Simulation summary

HfCl$_4$/hydroxylated anatase TiO$_2$(001), terminal OH density 4.7 nm⁻², not dissociated, surface concentration 0.78E14 cm-2 | r2SCAN+rVV10 (remark: the real surface's reconstruction is left out) | Bader net charge on the adsorbed molecule or its fragments: -0.05 e | adsorption-induced vacuum level shift: 0.17 eV